Simulation summary

With r²SCAN, we obtain for the recoil ejection of OH from the surface of Si<sub>0.5</sub>Ge<sub>0.5</sub> (100) (2×1) dimer-reconstructed surface, one H per dimer atom, with 13.1 extra O/nm² (recoil group: whole OH, direction: outward normal, surface attachment: 1 O-Si bond, depth of group's O below highest atom: 0.26 Å, cell: 1.22 nm², temperature: 0 K) (remark: Bader's method divides the host's own bonds unreliably) an average QTAIM charge of the Si atoms directly bonded to it before the impulse of 3.22 e.